Simulation summary

## orthorhombic Ru₂CoPtAl₄ (Cmmm, no. 65), neutral cobalt vacancy defect (Vac_{Co}), periodic cell with 32 atoms
HSE06 results
density of states within about 0.4 eV of the Fermi level: 0.249 states/eV per atom
spin polarisation near the Fermi level: -4.17 %
net spin moment of the cell: 2.683 μB
largest spin moment on one atom: 1.423 μB

## V4SiSb2 (I4/mcm)
r2SCAN results
density of states within about 0.4 eV of the Fermi level: 0.782 states/eV per atom